Computed values

O vacancy with added N near the amorphous Hf0.5Zr0.5O2/amorphous SiO2 interface, 1.2 Å into the a-Hf0.5Zr0.5O2 from interface 1 by HISS (remark: one site in one model; a metastable level in HSE06; the defect moves or rebonds away from this site; includes a wider rearrangement of the stack; its depth differs with its charge; the same calculation in HSE06 missed its lab check) => E(+3/+2) − EV, with EV of amorphous Hf0.5Zr0.5O2 3.35 eV, E(+2/+1) − EV, with EV of amorphous Hf0.5Zr0.5O2 3.04 eV
SiH2I2* → SiH2I* + I* step on a NiSi(111) slab with Ni/Si termination and 1.9 acac per nm² already adsorbed, 1.54 nm² cell, acac: acetylacetonate by r2SCAN+rVV10//rev-vdW-DF2 (remark: not checked against measurements) => energy of reaction with all species adsorbed separately -1.57 eV
wurtzite ZnO with Al on 4.17% of the cation sites and compensating vacancies on 2.08% of the cation sites, stress-free, one quasi-random Zn45Al2O48 cell by HSE06 hybrid DFT (remark: not checked against measurements) => √(C33^D/ρ) 6.40 km/s
gaseous W(CO)2, name: dicarbonyltungsten by binary-encounter-Bethe (BEB) theory on G0W0 levels//ωB97X-D3(BJ) (remark: not checked against measurements) => total electron-impact ionization cross section at 8 eV 0.117 Å², total electron-impact ionization cross section at 10 eV 1.29 Å², total electron-impact ionization cross section at 12 eV 2.42 Å², total electron-impact ionization cross section at 15 eV 3.91 Å², total electron-impact ionization cross section at 20 eV 6.72 Å², total electron-impact ionization cross section at 30 eV 10.4 Å²
2H-MoS2 (P63/mmc) with O on 2.08% of the S sites (7.7×10²⁰ cm⁻³), bulk layered crystal, periodic array of neutral dopants, at the undoped r2SCAN+rVV10 lattice, no spin-orbit coupling by r2SCAN on r2SCAN+rVV10 geometries (remark: not checked against measurements) => impurity scattering potential for electrons (rms matrix element times cell volume) at q = 1.32 Å⁻¹ and 0.00 eV from the conduction band edge 40 eV Å³
Ir(111), with a quarter layer of O in fcc hollows (2×2), band of the C-H stretch of CH bonded to two C and Ru (the higher in wavenumber of 2 such; 7 modes per cell) at the reacting site after the step Ru(EtCp)2 → C14H17Ru* + H* (Ru(EtCp)2 dissociates at a C-H bond of an ethyl's CH3), 1.0 nm² cell by r2SCAN+rVV10 (remark: such values missed their lab check in r2SCAN+rVV10; the product may have lower forms) => harmonic wave number of the lowest-energy mode in the band 3198 cm-1, harmonic frequency ω of the band's highest-frequency mode 3228 cm-1
model 2 HfO2/SiO2/Si(001) heterostructure, O atom (bonded to 2 Si at 1.63 to 1.64 Å with an angle of 151°; 2.0 Å from the defect's centre; 0.1 Å into the Si from the Si/SiO2 interface at the channel's lower face) at a Si dangling bond (backed by two Si and one O) with added F (charge 0; at the Si/SiO2 interface at the channel's lower face) in a stack by PBEsol ΔSCF on HSE06 geometries (remark: atoms' shifts narrowly missed their lab check; one small model of the interface; includes this model's interface dipole) => O 1s core-electron binding energy (CEBE) minus its mean inside the amorphous SiO2 on the channel's top face without the defect -1.20 eV, initial-state part of the O 1s CLS referenced to the defect-free amorphous SiO2 mean line on the channel's upper face -0.24 eV, final-state effect on the O 1s core-level shift relative to the mean O 1s line of pristine amorphous SiO2 on the channel's upper face -0.96 eV
amorphous In-Ga-Zn oxide (In:Ga:Zn = 1:3:6), O atom (bonded to 2 Ga and 1 Zn; 3.25 Å from the defect) at an O vacancy (charge 0; the missing O was bonded to 1 Ga and 3 Zn; nearest metals Zn at 1.5 Å, Ga at 2.2 Å, Zn at 2.4 Å, Zn at 2.6 Å and Ga at 3.1 Å) by r2SCAN meta-GGA (remark: not checked against measurements; a learned potential made the glass; it may ionize in a larger cell; with the core hole its sign may differ) => ΔEB(O 1s, initial state) with respect to the pristine-film O average 0.22 eV, O 1s binding energy shift without final-state effects, relative to the same atom in the absence of the defect -0.02 eV
the gas-phase silylation RuOF4 + SiHCl3 → RuO(SiCl3)F3 + HF by transition-state theory with Eckart tunneling on PBE0-D3(BJ)//ωB97X-D3(BJ) (remark: not checked against measurements) => log10 of the high-pressure-limit rate constant (cm³ molecule⁻¹ s⁻¹) at 100 °C -32.2, log10 of the high-pressure-limit rate constant (cm³ molecule⁻¹ s⁻¹) at 200 °C -28.6, log10 of the high-pressure-limit rate constant (cm³ molecule⁻¹ s⁻¹) at 300 °C -26.2, log10 of the high-pressure-limit rate constant (cm³ molecule⁻¹ s⁻¹) at 400 °C -24.4
zinc-blende gallium monophosphide (F-43m), complex formed by Zn incorporated on the Ga sublattice and Zn incorporated on the Ga sublattice, net charge -1, spin state S = 1/2, defect symmetry ~C2v by DD-PBE0 on HSE06 geometries (remark: probably depends on the cell's size) => total spin population on the Ga atoms 0.08 electrons, total spin population on the P atoms 0.86 electrons, total spin population on the Zn atoms 0.06 electrons
H-free a-SiO_xC_y with 9 at.% C (cell composition Si42C10O64), reaction Si-C + HBr → Si-Br + H-C of one molecule with one Si-C bond, for a representative 1.85 Å bond between the Si under attack (bound to 3 O, 1 C) and the leaving-group C (bound to 4 Si, at 106°, 114° and 122° to the bond) by r2SCAN+rVV10 (remark: the glass is a bond-switching model; the highest of 3 saddles; rough, as the saddle's unstable mode wasn't resolved; a higher saddle may lie on the way; the search may have missed a lower form) => zero-point energy (ZPE) contribution to the transition state energy, referenced to the isolated molecule and the empty glass 0.11 eV
amorphous Ga2O3, Ga atom (bonded to 4 O; 2.39 Å from the defect) at an O vacancy holding two H (charge +2; as one H on metal and a hydroxyl; the missing O was bonded to 3 Ga; nearest metals Ga at 1.7 Å, Ga at 2.1 Å, Ga at 2.9 Å, Ga at 3.3 Å and Ga at 3.4 Å) by LAK on r2SCAN geometries (remark: such values missed their lab check; a learned potential made the glass) => quadrupole interaction constant C_Q of the ⁷¹Ga nucleus 32.1 MHz
gas-phase reaction Ru(C2H5)Cp(CO)2 + Si(OH)3(Si(OH)3) → Ru(Si(OH)3)(C2H5)(CO)2 + Si(OH)3(cyclo[CHCHCHCHCH]), second reactant: a molecular model of an oxygen vacancy, which is an Si-Si bond; surface modeled: silica by ωB97M-V//ωB97X-D3(BJ) => Eckart tunnelling factor κ at 100 °C for the highest TS 1, Eckart tunnelling factor κ at 200 °C for the highest TS 1, Eckart tunnelling factor κ at 300 °C for the highest TS 1, Eckart tunnelling factor κ at 400 °C for the highest TS 1
a-SiO2 with 4.1 surface OH sites per nm², etch step (*O)SiF3 + HF(g) + MeOH(g) → *OH + CH3OH(g) + SiF4(g) (HF breaking the last Si-O back bond, with MeOH as the proton's relay; once the site has reacted with 2 HF), four-coordinate Si site, Si-F = 1.56/1.57/1.57 Å and Si-O = 1.60 Å in the initial state, 1.60 Å bond dissociates, 1.45 nm² periodic cell by r2SCAN+rVV10 (remark: one patch of a glass that a learned potential made; one site of one small amorphous model; the surface is metastable, as it has a lower form) => change in perpendicular dipole moment per cell from the starting surface to the end of the step (positive towards the vacuum, any evolved gas removed) 0.09 e Å
reaction Ru(Me-amd)2(CO)2* → Ru(CH3NC(CH3)NCH2)(Me-amd)(CO)2* + H* on Ru(0001) precovered with 12.6 Si per nm², 1.59 nm² cell, Me-amd: N,N'-dimethylacetamidinate by harmonic transition-state theory on r2SCAN+rVV10//rev-vdW-DF2 (remark: the same calculation in rev-vdW-DF2 missed its lab check on clean surfaces' barriers; the surface itself rearranges; the layer rearranges into a higher form than its reference, and a lower one may exist; an adsorbed state may be short-lived; the layer has a lower arrangement that the search missed; the search may have missed a lower arrangement of the layer) => base-10 logarithm of the per-site reverse rate constant in s⁻¹ at 300 °C and unit coverages -14.6
reaction MoCp(CO)2(NO)* → MoCp(CO)2* + NO* on Mo(321) precovered with 10.8 NH per nm², lateral cell area: 1.67 nm² by RPBE//rev-vdW-DF2 (remark: the barrier may be far too high, as the path may not begin at the reactant's lowest pose; only an estimate, as no saddle converged) => ETS − E(gas-phase reactant) 2.43 eV
4H-SiC (P63mc) doped with 7.6×10²⁰ cm⁻³ Ti (1.56% of the Si sublattice), r2SCAN cell dimensions of the dopant-free crystal, periodic neutral dopants, k site 4-fold coordinated by C, local point group 3m, spin-orbit effects excluded by HSE06 on r2SCAN geometries (remark: not checked against measurements; another form is close in energy, and other methods may prefer it) => conduction band edge shift ΔEc on doping (lowest split level) -0.082 eV, unfolded spectral weight of the lowest component of the split conduction band minimum 47 %, energy of the second-lowest split conduction-band-edge level in the doped crystal relative to the undoped edge 0.009 eV, spectral weight (split conduction band edge, 2nd-lowest level) 46 %
C2H5/Ni2Al3(10-11) adlayer system with Al termination, lateral cell area: 1.21 nm² by optB88-vdW//rev-vdW-DF2 (remark: not checked against measurements; a forced packing, past saturation) => E_form per adsorbate (mean, 9.1 nm⁻², reference states CH4(g), H2(g)) 1.35 eV, E_form per adsorbate (mean, 9.9 nm⁻², reference states CH4(g), H2(g)) 1.60 eV
Mg3CdTe4 (P-43m), Hf on Mg's site, an ordered alloy by HSE06 hybrid DFT (remark: spin-orbit coupling matters here, and is left out; less sure for a partly filled d or f shell; the host's gap may be too narrow) => charge-state transition level (+2/+1) referenced to the VBM 1.42 eV, charge-state transition level (+2/+1) under the CBM 1.33 eV, charge-state transition level (+1/0) referenced to the VBM 2.30 eV, charge-state transition level (+1/0) under the CBM 0.45 eV, charge-state transition level (0/-1) referenced to the VBM 2.58 eV, charge-state transition level (0/-1) under the CBM 0.17 eV
polar orthorhombic (Pca21) HfO2 with Gd on 6.25% of the cation sites and compensating vacancies on 1.56% of the O sites, film orientation (111), biaxial strain +2%, one Hf30Gd2O63 SQS, switching path: uniform, polar ↔ spacer layer swap by r2SCAN meta-GGA (remark: not checked against measurements; another path to the same state is lower) => polarisation switching barrier 46.3 meV per formula unit
Si(100)-(2×1), with one Br on each dimer atom, one impact of a neutral 25 eV Br atom, incident along the normal, aimed at a point 0.1 Å from the highest Si atom, on a line that passes 0.77 Å from Br 2.1 Å above the top and 0.10 Å from Si at the top, slab at 0 K, depths below the host's highest atom, negative above it by r2SCAN molecular dynamics (remark: one trajectory, not a mean) => distance between the projectile and the closest atom at time 47.8 fs 2.11 Å, distance between the projectile and the closest atom at time 63.9 fs 2.37 Å, distance between the projectile and the closest atom at time 160.2 fs 2.32 Å, distance between the projectile and the closest atom at time 285.5 fs 2.22 Å, distance between the projectile and the closest atom at time 369.5 fs 2.34 Å, distance between the projectile and the closest atom at time 495.2 fs 2.14 Å
wurtzite aluminium nitride (P63mc), complex formed by Ti incorporated on the Al sublattice and interstitial H, total spin moment of 1 μB in the +1 charge state and 0 μB in the 0 charge state, with a metastable structure in the +1 charge state by HSE06 + one-dimensional multiphonon theory (remark: one charge is never the lowest (negative U); such values missed their lab check badly, and real capture can be far faster) => direct multiphonon-emission cross section for valence-band hole capture at 300 K, q = 0 4.3e-16 cm², direct multiphonon-emission cross section for valence-band hole capture at 150 K, q = 0 5.8e-16 cm², direct multiphonon-emission cross section for valence-band hole capture at 450 K, q = 0 3.7e-16 cm², nonradiative hole capture coefficient at 300 K, direct multiphonon emission, for a centre initially in charge state 0 4e-09 cm³/s, Ea(σp) near 300 K, q = 0 before capture -0.01 eV
wurtzite GaN (P63mc), Li on Ga's site next to Sc on Ga's site, charge 0, spin 1, about Cs symmetry, nucleus: Sc with 4 N at 2.02 to 2.11 Å, part of the defect, 4.61 Å from the atom with the most spin by DD-PBE0 on HSE06 geometries (remark: not checked against measurements; the sign means little, as η is near 1) => ⁴⁵Sc quadrupolar coupling constant CQ -10.9 MHz
surface dissociation step RuH(PF3)3* + * → Ru(PF3)3* + H* on Al/Ru-terminated RuAl(110) by RPBE//rev-vdW-DF2 (remark: this method puts whole depositions too far uphill) => energy of reaction with all species adsorbed separately -0.15 eV
the reaction Si2Cl6* → 2 SiCl3* on Si-terminated PtSi(011) (axes b < a < c) precovered with 5.7 Cl per nm², 1.58 nm² cell by harmonic transition-state theory on rev-vdW-DF2 (remark: this method missed its lab check on clean surfaces' barriers; the surface itself rearranges; the layer rearranges into a higher form than its reference, and a lower one may exist; a lower path, on which other bonds change too, may exist; may be too fast, as any rise to the separated fragments isn't counted) => log10(kf/s⁻¹) at 200 °C -27.5, log10(kf/s⁻¹) at 300 °C -20.7, log10(kf/s⁻¹) at 400 °C -15.9
cubic lanthanum sesquioxide, S incorporated on the O sublattice by HSE06 hybrid DFT => emission linewidth at 300 K for hole capture by the -1 charge state 0.56 eV
bottom Pt(111) / wurtzite Al0.67Sc0.33N (0001) / top W(110) capacitor at short circuit, 8 cation planes thick, ordered alloy with zigzag chains of the rarer cation, fcc Pt and bcc W strained to fit the film, abrupt single-domain model, polarized toward the top interface by r2SCAN+rVV10 (remark: not checked against measurements) => mean out-of-plane polar cation–anion displacement δz in the bulk crystal 0.50 Å
Bi at the fcc Cu Σ13 (320)[001] symmetric tilt boundary, solute swapped for a Cu atom 2.7 Å from the plane of the boundary, one per 0.69 nm² of boundary area by r2SCAN meta-GGA (remark: this method missed its lab check) => segregation energy relative to a substitutional site in bulk Cu (negative = favorable segregation) -1.17 eV
Ta2C (ditantalum carbide) (P-3m1), K in solid solution, rich limits from the elemental reference phases or the onset of spontaneous vacancy formation, neglecting secondary compound phases by optB86b-vdW on r2SCAN geometries (remark: the same calculation in r2SCAN missed its lab check) => activation energy for Ta-vacancy-mediated diffusion at equilibrium under Ta-rich conditions, referenced to the most stable site 7.44 eV, activation energy for Ta-vacancy-mediated diffusion at equilibrium under C-rich conditions, referenced to the most stable site 6.44 eV
reconstructed SrO-terminated tetragonal SrTiO3(001) after hydroxylation, with bridging OH on two Sr and lattice OH, carrying 6.6 adsorbed HF per nm², A = 1.21 nm² per surface cell by HSE06//r2SCAN+rVV10 (remark: a rebuilt layer, which a real surface needn't reach) => E_vac(modified) − E_vac(unmodified), each relative to the potential deep in the slab 1.40 eV
amorphous mixed oxide of indium, gallium and zinc in the atomic proportions 1:2:1, O atom (bonded to 2 In and 2 Zn at 1.96 to 2.22 Å), defect-free quenched configuration #7 by r2SCAN meta-GGA (remark: such values missed their lab check; a learned potential made the glass) => ¹⁷O NMR quadrupolar coupling parameter C_Q -1.88 MHz, quadrupole asymmetry parameter η 0.80
chlorinated monoclinic HfO2(-111), with 9.2 Cl per nm², ligand transfer Cl* + Htfac → tfac* + HCl (tfac = trifluoroacetylacetonate), which hands tfac to a top Hf atom (originally bonded to 4 O and 3 Cl), 1.31 nm² cell by transition-state theory on rev-vdW-DF2//r2SCAN+rVV10 (remark: r2SCAN+rVV10 missed its lab check on barriers; a higher saddle may lie on the way; a lower path may exist; includes the strain of a crowded layer) => base-10 logarithm of the forward rate per unoccupied site in s⁻¹, from the gas at 1 Torr, 150 °C -10.5, base-10 logarithm of the forward rate per unoccupied site in s⁻¹, from the gas at 1 Torr, 250 °C -8.6, base-10 logarithm of the forward rate per unoccupied site in s⁻¹, from the gas at 1 Torr, 350 °C -7.2, base-10 logarithm of the forward rate constant in s⁻¹ at 150 °C, with the adsorbed state as the initial state -2.8, base-10 logarithm of the forward rate constant in s⁻¹ at 250 °C, with the adsorbed state as the initial state 0.1, base-10 logarithm of the forward rate constant in s⁻¹ at 350 °C, with the adsorbed state as the initial state 2.0